DFT results

ordered Sc₀.₁₂₅Al₀.₈₇₅N (No. 8), Ag substitutional on Al, ordered-alloy cell, site 2a, N coordination number 4, mean interatomic distance to these N atoms 1.91 Å
functional: HSE06
distance from the Ag atom to its nearest neighbour, N (charge 0): 2.13 Å
displacement of the Ag atom from the lattice site (charge 0): 0.13 Å
distance from the Ag atom to its nearest neighbour, N (charge -1): 2.14 Å
displacement of the Ag atom from the lattice site (charge -1): 0.10 Å
distance from the Ag atom to its nearest neighbour, N (charge -2): 2.24 Å
displacement of the Ag atom from the lattice site (charge -2): 0.15 Å